Computed values

crystal  case  functional  remark  result
NH2/NH-terminated β-Si3N4(0001) (6.0 NH2/nm², 6.0 NH/nm²)  etch step (*N)2(*NH)SiBr + HF(g) → (*N)2(*NH)SiF + HBr(g) (HF replacing Br), 1.50 nm² cell  transition-state theory on HSE06-D3(BJ)//r2SCAN+rVV10 with a CCSD(T) cluster correction  r2SCAN+rVV10 missed its lab check on barriers  common logarithm of the rate coefficient in s⁻¹ for crossing the barrier from the adsorbed state at 25 °C -18.6; common logarithm of the rate coefficient in s⁻¹ for crossing the barrier from the adsorbed state at 250 °C -4.8; common logarithm of the rate coefficient in s⁻¹ for crossing the barrier from the adsorbed state at 600 °C 2.6
(101) surface of α-cristobalite SiO2 with 4.9 Q³ silanols per nm²  reaction O-GeH3* + NH3 → O-GeH2(NH2)* + H2 (co-reactant's ligand exchange; following O-H* + Ge2H6 → O-GeH3* + GeH4; the grafted Ge is bonded to one O of the surface; GeH3 = germyl), 1.63 nm² cell  transition-state theory on HSE06-D3(BJ)//r2SCAN+rVV10 with a CCSD(T) cluster correction  r2SCAN+rVV10 missed its lab check on barriers  common logarithm of the rate coefficient in s⁻¹ for reaction from the adsorbed state at T = 300 °C -6.5; common logarithm of the rate coefficient in s⁻¹ for reaction from the adsorbed state at T = 400 °C -4.0